The (11-20) surface of Ge2 Mg1 Sr1 Zn2 (P-3m1) (6.4 Å film) was studied in PET-OMat-S (machine-learned potential), where its surface energy γ equals 0.59 J/m2.
Within EAM (force field), the (010) surface of Mo1 Ta1 W4 (P21/m) (8.9 Å film) is found to have a surface energy γ of 2.40 J/m2.
Within r2SCAN, the (110) surface of Fe1 Zr3 (P4/mmm) (6.8 Å film) (remark: doubtful: it includes the strain energy of another functional's geometry) is found to have a surface energy γ of 1.63 J/m2.
The (001) surface of As2 Ca1 (Pnma) (15.5 Å film) was studied in LDA (remark: doubtful: it includes the strain energy of another functional's geometry), where its surface energy γ equals 0.82 J/m2.
The (010) surface of Ba2 Ca3 Sr2 (P-1) (17.0 Å film) was studied in r2SCAN+SOC (remark: doubtful: it includes the strain energy of another functional's geometry), where its surface energy γ equals 0.45 J/m2.
The (110) surface of TaRuCoGa (F-43m) (4.3 Å film) was studied in SevenNet-0 (machine-learned potential), where its surface energy γ equals 1.64 J/m2.
Within r2SCAN, the (11-20) surface of In1 N2 Sc1 (P3m1) (7.1 Å film) is found to have a surface energy γ of 1.60 J/m2.
Within SevenNet-l3i5 (machine-learned potential), the (10-10) surface of Au1 Bi2 Ni1 (P-3m1) (3.8 Å film) is found to have a surface energy γ of 0.29 J/m2.
Within r2SCAN, the (11-20) surface of Be2Zn3Se5 (R3m) (3.8 Å film) is found to have a surface energy γ of 0.31 J/m2.
Within OFR2, the (100) surface of TaNi5 (C2/m) (15.2 Å film) (remark: doubtful: it includes the strain energy of another functional's geometry) is found to have a surface energy γ of 2.59 J/m2.
Within HSE06, the (001) surface of magnesium orthosilicate (Fddd) (10.8 Å film) is found to have a surface energy γ of 1.16 J/m2.
The (001) surface of Al1 Pt1 Sc1 (Pnma) (15.0 Å film) was studied in r2SCAN+SOC (remark: doubtful: it includes the strain energy of another functional's geometry), where its surface energy γ equals 1.74 J/m2.
Within PBEsol+SOC, the (010) surface of Bi2 F8 Fe1 (C2/m) (3.7 Å film) (remark: doubtful: it includes the strain energy of another functional's geometry) is found to have a surface energy γ of 0.34 J/m2.
Within PBEsol, the (10-10) surface of CoAl5 (P-3m1) (12.1 Å film) is found to have a surface energy γ of 1.23 J/m2.
The (010) surface of Pb3 S4 Sn1 (P21/m) (10.3 Å film) was studied in HSE06, where its surface energy γ equals 0.30 J/m2.
Within HSE06, the (100) surface of As4 Be1 Ge2 Zn1 (I-42m) (5.5 Å film) (remark: doubtful: it includes the strain energy of another functional's geometry) is found to have a surface energy γ of 0.93 J/m2.
The (110) surface of Au1 Ga1 (Pnma) (7.8 Å film) was studied in HSE06 (remark: doubtful: it includes the strain energy of another functional's geometry), where its surface energy γ equals 0.82 J/m2.
The (010) surface of Al1 Cs6 Sb3 (P21/m) (12.9 Å film) was studied in r2SCAN+rVV10 (remark: doubtful: it includes the strain energy of another functional's geometry), where its surface energy γ equals 0.34 J/m2.
The (010) surface of tribarium tungstate (C2/m) (9.1 Å film) was studied in HSE12 (remark: doubtful: it includes the strain energy of another functional's geometry), where its surface energy γ equals 0.87 J/m2.
Within PET-OMat-S (machine-learned potential), the (100) surface of Ca4GeS5 (I4) (4.4 Å film) is found to have a surface energy γ of 0.53 J/m2.
The (010) surface of Ba1 Bi1 Cu1 Se3 (P21/m) (10.4 Å film) was studied in HSEsol (remark: doubtful: it includes the strain energy of another functional's geometry), where its surface energy γ equals 0.55 J/m2.
The (110) surface of Hf2 In1 Zn1 (P4/mmm) (4.3 Å film) was studied in HISS (remark: doubtful: it includes the strain energy of another functional's geometry), where its surface energy γ equals 1.65 J/m2.
The (010) surface of aluminium telluride (Cc) (19.0 Å film) was studied in r2SCAN, where its surface energy γ equals 0.33 J/m2.
Within HSE06, the (010) surface of BaPdO3 (C2/m) (11.3 Å film) is found to have a surface energy γ of 0.71 J/m2.